Simulation summary

Compound, Space group, System, Theory, Remark, Result
Sr6HfO8, "Fm-3m, No. 225", -, DFT-PBEsol, -, static relative permittivity 14.3
Sc4CSn2, "I4/mmm, No. 139", "substitutional silicon impurity at the carbon site (SiC), on 1 of 5 sublattice sites", vdW-DF2, doubtful: it includes the strain energy of another functional's geometry, ΔE_sub 2.55 eV
W2Ru3Ir3, "P-6m2, No. 187", -, DFT-HSE06, -, electronic DOS in a window of about ±0.4 eV centered on the Fermi energy 0.327 states/eV per atom
Ga10AlInSb8As4, "P1, No. 1", -, DFT-r2SCAN, -, volume 27.2 Å³/atom
FeSi2, Cmce, "Tl substituting for Si (site 1 of 2), 1 in 16", DFT-r2SCAN, -, unit-cell edge length a 10.04 angstrom; lattice constant b 7.797 angstrom; unit-cell edge length c 7.849 angstrom; avg. dopant–NN distance (9 neighbors) 2.582 angstrom; change in cell volume per atom 4.825 %
Cs2IrClBr5(1 0 0) surface, "I4mm, No. 107", 7.4 Å thin film, DFT-r2SCAN, -, theoretical bandgap energy 0.20 eV
Cs2CaCl2I2, "I4/mmm, No. 139", "substitutional tellurium impurity at the iodine site (TeI), on 1 of 10 sublattice sites", r2SCAN+D3(BJ), -, theoretical largest spacing between adjacent energy levels near the Fermi level 3.761 eV; theoretical electronic gap between occupied and empty levels 0.000 eV
Cd2HgS2Te(0 1 0) surface, "Imm2, No. 44", 12.9 Å thin film, DFT (LDA), -, conduction band minimum below the vacuum level 4.84 eV
hafnium molybdate, -, "neutral vacant oxygen site (VO) (2-fold site) in a sheet, periodic cell with 33 atoms", DFT-r2SCAN, -, geometric thickness (center to center of the outermost atoms) 6.873 angstrom; maximum host-atom displacement 0.988 angstrom
Y12In3Al, P4/mmm, "Sn substituting for In (site 2 of 2), 1 in 6", DFT-PBEsol, -, electronic DOS in a window of about ±0.4 eV centered on the Fermi energy 1.152 states/eV per atom
Zr3Si5C8, "P3m1, No. 156", "substitutional germanium impurity at the carbon site (GeC) (site 5 of 8), on 1 of 24 sublattice sites", DFT-PBEsol, -, theoretical largest spacing between adjacent energy levels near the Fermi level 0.529 eV; theoretical electronic gap between occupied and empty levels 0.529 eV
antiperovskite Co3SnC, "Pm-3m, No. 221", "substitutional boron impurity at the carbon site (BC), on 1 of 7 sublattice sites", DFT-PBEsol, -, electronic DOS in a window of about ±0.4 eV centered on the Fermi energy 0.870 states/eV per atom; spin polarization near the Fermi level -4.18 %; maximum local spin moment 0.345 μB
Ge2Bi2Se5, -, "substitutional bromine impurity at the selenium site (BrSe) (next to 3 Bi) in a sheet, 5% Br-doped", DFT-r2SCAN, -, theoretical electronic gap between occupied and empty levels 0.000 eV
In6GaBi, "P4/mmm, No. 123", -, DFT (LDA), doubtful: it includes the strain energy of another functional's geometry, formation energy per atom 0.03 eV atom⁻¹
In6TaVO8, "Pmm2, No. 25", -, DFT-PBEsol, doubtful: the cell and its end members may not have kept one structure, "energy of mixing ΔE_mix (reference states: In3VO4 and In3TaO4, both in space group Imm2) 5.922 meV per atom"
Ca6AuSb2(10-10) surface, "P-62m, No. 189", 14.2 Å thin film, DFT-r2SCAN, "doubtful: the k-mesh, or the interpolation on it, may be too coarse", electronic DOS in a window of about ±0.2 eV centered on the Fermi energy 0.303 states/eV per atom